Simulation summary

- wurtz-stannite Ag2HgGeS4 [Pmn2_1]: r2SCAN formation energy -0.3 eV per atom
- CuAlGeSe4 [I-4]: HSE06 computed least direct gap 2.17 eV
- KNbS2 [P6_3/mmc]: r2SCAN+rVV10 density 4.09 g/cm³, energy above competing phases -20 meV/atom, cohesive energy 4.88 eV/atom
- CrSeO4 [Pm]: r2SCAN spin polarisation of a current along its best direction 0.0 %, largest altermagnetic splitting 0.00 eV, mean altermagnetic splitting 0.000 eV, lead of the best altermagnetic order over the best other -6.6 meV per magnetic atom
- Ag2BaGeTe4 [I222]: r2SCAN net magnetic moment 0.0 μB per atom
- CsLa2Cl7 [Cmcm]: r2SCAN+rVV10 formation energy -2.7 eV per atom
- KCu2IBr2 [P-4m2]: HSE06 computed band gap 2.7 eV
- FeTiS2I2 [Imm2]: r2SCAN+rVV10 density 4.58 g/cm³, cohesive energy 4.02 eV/atom
- BeP2O5F2 [Pbcm]: r2SCAN+rVV10 computed band gap 6.5 eV
- YbTe [F-43m]: PBE net magnetic moment 0.0 μB per atom
- Be3MnO4 [P-43m]: r2SCAN+U formation energy -2.6 eV per atom
- V4S3Br2 [P-3m1]: r2SCAN+rVV10 density 4.50 g/cm³, energy above competing phases 88 meV/atom, cohesive energy 4.78 eV/atom